Within r2SCAN+rVV10, the ligand transfer F* + AlCl(CH3)2 → Cl* + AlF(CH3)2, which hands Cl to a top Al atom (originally bonded to 4 F and 2 O) on amorphous form of AlOF (1.39 nm² cell) (remark: not checked against measurements; one site of one small amorphous model; the starting site has a lower form) is found to have an energy of the deepest minimum found relative to the separated reactants of -2.19 eV and a reaction energy from the most strongly bound state found to the separated products of 2.43 eV.
Within r2SCAN, an As dangling bond (backed by two Ga and one In) with added OH near the interface of Al2O3 on In0.5Ga0.5As(110) (0.6 Å into the In0.5Ga0.5As from interface 1, the upper (110) face of In0.5Ga0.5As against Al2O3) (remark: one site in one model; one charge is only metastable; a lower structure may be missing; the passivant also bonds to other atoms; the passivant doesn't stay bonded at the defect; the defect moves or rebonds away from this site; a nearby site is lower; a lower state of another sort isn't counted; its depth differs with its charge; the same calculation in HSE06 missed its lab check) is found to have a defect transition level (0/-1) above EV of In₀.₅Ga₀.₅As of -0.55 eV.
Within HISS, a substitutional Sb impurity at the In site (Sb_In) in zinc blende indium monophosphide [F4̄3m] (net spin 1 μB at charge +1 and 0 μB at charge 0) (remark: such values missed their lab check) is found to have an emission FWHM at 0 K for hole capture in charge state 0 of 0.16 eV.
An O atom (bonded to 2 Ga and 2 Zn at 1.88 to 2.11 Å) in amorphous Ga-Zn-O with Ga:Zn = 2:1 (defect-free, quenched sample 6) was studied in LAK on r2SCAN geometries (remark: such values missed their lab check; a learned potential made the glass), where its C_Q(¹⁷O) equals 1.99 MHz.